Computed values

We ran GFN1-xTB (tight binding) on monoclinic SnGe₄Si₇ (space group Cm) ((010) in-plane biaxial strain of -3%, no out-of-plane cell relaxation) and found that its ΔE vs. the undeformed cell is 26.45 meV per atom and its average in-plane stress (tensile positive) is -6.366 GPa.

When monoclinic Pb₆SSeTe₄ (space group Cm) (biaxial ε∥ = -3%, (100) plane) is calculated with r²SCAN, the ΔE vs. the undeformed cell is 19.72 meV per atom and the average in-plane stress (tensile positive) is -3.535 GPa.

We ran r²SCAN+D3(BJ) on triclinic C₁₄H₁₂O₈S₄ (space group P-1) (uniaxial strain ∥ [100]: +3.6%) and found that its ΔE vs. the undeformed cell is 0.520 meV per atom and its tension-positive uniaxial stress is 0.431 GPa.

When tetragonal Zn₂Ru₄VNb (space group P4/mmm) (+1% strain along [110], no Poisson relaxation) is calculated with PET-OMAD-S (machine-learned potential), the ΔE vs. the undeformed cell is 1.615 meV per atom and the tension-positive uniaxial stress is 3.751 GPa.

We ran PET-OMat-S (machine-learned potential) on rhombohedral NiVLa₂O₆ (space group R-3) ((0001) in-plane biaxial strain of +1%, no out-of-plane cell relaxation) (remark: not the ground state) and found that its ΔE vs. the undeformed cell is 2.888 meV per atom and its average in-plane stress (tensile positive) is 3.715 GPa.

We ran HSE on orthorhombic InRuMg (space group Amm2) (biaxial ε∥ = -3.6%, (001) plane) and found that its ΔE vs. the undeformed cell is 36.82 meV per atom and its average in-plane stress (tensile positive) is -10.07 GPa.

When monoclinic CuAgO₂ (space group P2₁/c) (+1.8% shear, axes [100] and [010]) is calculated with vdW-DF-cx, the ΔE vs. the undeformed cell is 0.428 meV per atom and the shear stress is 0.694 GPa.

We ran rigid-ion Morse (force field) on MgZn5O6 (space group C222) (+1.6% biaxial strain in the (010) plane, other dimensions held) and found that its ΔE vs. the undeformed cell is 5.569 meV per atom and its average in-plane stress (tensile positive) is 4.497 GPa.

We ran MACE-MPA-0 (machine-learned potential) on Ga2Al2NP3 (space group P3m1) (+3% uniaxial strain along [0001]) and found that its ΔE vs. the undeformed cell is 8.134 meV per atom and its tension-positive uniaxial stress is 4.690 GPa.

When brownmillerite Fe₂Sr₂O₅ (space group Pbcm) (uniaxial strain ∥ [010]: +0.8%) is calculated with rigid-ion Morse (force field) (remark: doubtful: it relaxed to a cell whose proportions differ from the given one's by over 8%), the ΔE vs. the undeformed cell is 0.260 meV per atom and the tension-positive uniaxial stress is 0.814 GPa.

We ran MEAM (force field) on rhombohedral Cr₆Fe₇ (space group R-3m) (biaxial ε∥ = -1%, (0001) plane) and found that its ΔE vs. the undeformed cell is 2.472 meV per atom and its average in-plane stress (tensile positive) is -3.290 GPa.

When orthorhombic Pb₅In₇ (space group Pmm2) ((001) in-plane biaxial strain of +2.25%, no out-of-plane cell relaxation) is calculated with r²SCAN+SOC (remark: doubtful), the ΔE vs. the undeformed cell is 7.471 meV per atom.

When C3H5N9 (space group P-1) (-1% biaxial strain in the (001) plane) is calculated with PET-OMat-S+D3(BJ) (machine-learned potential), the ΔE vs. the undeformed cell is 0.341 meV per atom and the average in-plane stress (tensile positive) is -0.502 GPa.

When tetragonal WK₄O₅ (space group I4) (biaxial ε∥ = +2%, (110) plane) is calculated with Hartree-Fock (remark: doubtful: the cells may differ in a second way, such as a distortion that only some of them made, so their differences needn't come from the stated change), the ΔE vs. the undeformed cell is -1.890 meV per atom and the average in-plane stress (tensile positive) is -0.004 GPa.

When trigonal Sn₂ZrHf₂Se₁₀ (space group P-3m1) (biaxial ε∥ = -1%, (0001) plane) is calculated with rev-vdW-DF2, the ΔE vs. the undeformed cell is 2.166 meV per atom and the average in-plane stress (tensile positive) is -1.332 GPa.

We ran r²SCAN on trigonal ZnHg₃S₂Se₂ (space group P3m1) (uniaxial strain ∥ [1-100]: +0.5%) and found that its ΔE vs. the undeformed cell is 0.061 meV per atom and its tension-positive uniaxial stress is 0.185 GPa.